Computed values

1. ordered InP0.5Sb0.5 [R3m, No. 160], on the lattice of In2PAs: SevenNet-l3i5 (machine-learned potential) lowest q = 0 optical phonon frequency ν_opt (minus sign if imaginary) 32.89 cm⁻¹
2. PbGeCSi [P3m1]: DFT (LDA) lowest q = 0 optical phonon frequency ν_opt (minus sign if imaginary) 25.37 cm⁻¹
3. w-BN, +1.5% biaxial strain in the (0001) plane: DFT-PBEsol lowest q = 0 optical phonon frequency ν_opt (minus sign if imaginary) 467.0 cm⁻¹, relative permittivity εr (electronic contribution, averaged over directions) 4.599; vs experimental value: unstrained BN (cubic, F-43m): electronic permittivity 4.5 (300 K)
4. cubic CsPbBr3 [Pm-3m], -1% uniaxial strain along [110]: CHGNet 0.3.0 (machine-learned potential) lowest q = 0 optical phonon frequency ν_opt (minus sign if imaginary) -25.80 cm⁻¹
5. TaP [P-6m2]: PET-OMAD-S (machine-learned potential) lowest q = 0 optical phonon frequency ν_opt (minus sign if imaginary) 364.5 cm⁻¹
6. Sb2Te3 [R-3m, No. 166], at 1 GPa: PBE+D3(BJ) lowest q = 0 optical phonon frequency ν_opt (minus sign if imaginary) 54.70 cm⁻¹
7. HfMo2CN2 [P-3m1, No. 164]: MACE-MPA-0 (machine-learned potential) lowest q = 0 optical phonon frequency ν_opt (minus sign if imaginary) 62.28 cm⁻¹
8. ordered AlAs0.5Sb0.5 [R3m, No. 160], -2% uniaxial strain along [11-20]: DFT-PBEsol lowest q = 0 optical phonon frequency ν_opt (minus sign if imaginary) 54.38 cm⁻¹
9. ordered In0.5Ga0.5P [P3m1, No. 156], +3% shear strain between [11-20] and [1-100]: CHGNet 0.3.0+D3(BJ) (machine-learned potential) lowest q = 0 optical phonon frequency ν_opt (minus sign if imaginary) 29.97 cm⁻¹
10. ordered Hg0.5Zn0.5Te [R3m, No. 160]: DFT-r2SCAN lowest q = 0 optical phonon frequency ν_opt (minus sign if imaginary) 26.86 cm⁻¹
11. hcp Re [P63/mmc, No. 194], -0.8% uniaxial strain along [1-100]: PET-OMat-S (machine-learned potential) lowest q = 0 optical phonon frequency ν_opt (minus sign if imaginary) 103.9 cm⁻¹
12. MgNiPBr [Pmm2, No. 25]: MACE-MPA-0 (machine-learned potential) (remark: doubtful: it relaxed to a cell whose proportions differ from the given one's by over 8%) lowest q = 0 optical phonon frequency ν_opt (minus sign if imaginary) 28.38 cm⁻¹
13. Pb3SiO [Pm-3m]: DFT-PBEsol lowest q = 0 optical phonon frequency ν_opt (minus sign if imaginary) -77.88 cm⁻¹
14. MoReS4, sheet, +2% biaxial strain in its plane: DFT (LDA) lowest q = 0 optical phonon frequency ν_opt (minus sign if imaginary) 111.0 cm⁻¹
15. VHfCN [P4/mmm, No. 123]: SevenNet-l3i5 (machine-learned potential) lowest q = 0 optical phonon frequency ν_opt (minus sign if imaginary) -124.4 cm⁻¹
16. ordered In0.5Al0.5Sb [R3m, No. 160], at 1 GPa: DFT-PBE lowest q = 0 optical phonon frequency ν_opt (minus sign if imaginary) 38.49 cm⁻¹
17. SiGe [Pmma], -2.4% uniaxial strain along [001]: PET-MAD-S 1.6 (machine-learned potential) lowest q = 0 optical phonon frequency ν_opt (minus sign if imaginary) 108.8 cm⁻¹
18. ordered Al0.75In0.25N [P-43m, No. 215], at 4.5 GPa: PET-MAD-S 1.6 (machine-learned potential) lowest q = 0 optical phonon frequency ν_opt (minus sign if imaginary) 207.1 cm⁻¹
19. Ta5Nb [P2/m, No. 10]: PET-MAD-S 1.6 (machine-learned potential) lowest q = 0 optical phonon frequency ν_opt (minus sign if imaginary) 62.13 cm⁻¹
20. InB2N2P [P3m1, No. 156]: MACE-MPA-0 (machine-learned potential) (remark: doubtful: it relaxed to a cell whose proportions differ from the given one's by over 8%) lowest q = 0 optical phonon frequency ν_opt (minus sign if imaginary) 112.4 cm⁻¹
21. CdZnSSe [Pmm2, No. 25], -0.8% uniaxial strain along [001]: PET-MAD-S 1.6 (machine-learned potential) lowest q = 0 optical phonon frequency ν_opt (minus sign if imaginary) 63.23 cm⁻¹
22. HfZrSi2Se8 [I-4m2, No. 119]: DFT-PBEsol lowest q = 0 optical phonon frequency ν_opt (minus sign if imaginary) -42.17 cm⁻¹
23. NiAs-type NiBi: DFT (LDA) lowest q = 0 optical phonon frequency ν_opt (minus sign if imaginary) 97.52 cm⁻¹
24. LuYFe4 [F-43m]: PET-OMat-S (machine-learned potential) lowest q = 0 optical phonon frequency ν_opt (minus sign if imaginary) 128.4 cm⁻¹
25. GeS2O6 [P21/c]: DFT-PBE lowest q = 0 optical phonon frequency ν_opt (minus sign if imaginary) 96.13 cm⁻¹
26. MnCoB2 [Amm2, No. 38]: PET-OMat-S (machine-learned potential) lowest q = 0 optical phonon frequency ν_opt (minus sign if imaginary) 226.2 cm⁻¹
27. Sr2SiN2Cl2 [C2/m, No. 12]: DFT-PBE lowest q = 0 optical phonon frequency ν_opt (minus sign if imaginary) 77.87 cm⁻¹, relative permittivity εr (electronic contribution, averaged over directions) 3.542, directionally averaged long-wavelength refractive index 1.882
28. AuCl [P63mc, No. 186]: PBE+D3 lowest q = 0 optical phonon frequency ν_opt (minus sign if imaginary) -75.55 cm⁻¹
29. Cd2Zn2S3Se [P3m1, No. 156]: SevenNet-0 (machine-learned potential) lowest q = 0 optical phonon frequency ν_opt (minus sign if imaginary) 29.38 cm⁻¹
30. BaCaMg2Zn2 [Amm2, No. 38]: MACE-MPA-0 (machine-learned potential) lowest q = 0 optical phonon frequency ν_opt (minus sign if imaginary) 36.18 cm⁻¹
31. ordered W0.5Mo0.5Se2, two-dimensional structure, +3% biaxial strain in its plane: GFN1-xTB (tight binding) lowest q = 0 optical phonon frequency ν_opt (minus sign if imaginary) 83.53 cm⁻¹
32. SnSi5 [C2/m, No. 12]: GFN1-xTB (tight binding) lowest q = 0 optical phonon frequency ν_opt (minus sign if imaginary) 34.12 cm⁻¹